{"compound": "PrMgNi4", "space_group": "F-43m", "method": "r2SCAN", "remark": "without LO-TO splitting", "highest Γ-point phonon frequency [cm-1]": 266}